Computed values

Crystal  Symmetry  System  Method  Remark  Defect formation energy [eV]
Ag2HgBr4  I-42m  neutral Br-on-Hg antisite, 35-atom cell, from the pure elements  HSE06  doubtful: it includes the strain energy of another functional's geometry  2.97
Al4PAsSb2  Amm2  neutral Al-on-Sb antisite, 48-atom cell, from the pure elements  r²SCAN  doubtful  2.64